Computed values

Q: What does DFT (PBEsol) give for HgInGaS4 in P2, monoclinic (2 + 2 superlattice)?
A: The mean distance from In to its 4 nearest neighbours is 2.470 Å and the mean distance from Ga to its 4 nearest neighbours is 2.293 Å.